Calculated properties

With rev-vdW-DF2, we obtain for MoH2Cp2 adsorbed on Mo(110) (remark: some starts fell apart, so it may be short-lived) a ΔZPVE on adsorption of -0.13 eV, a net charge of the adsorbed species by Bader analysis of -1.12 e, a work function shift on adsorption at 1 adsorbate per 1.75 nm² of -0.94 eV and an ω_max of the adsorbate (harmonic) of 3149 cm⁻¹.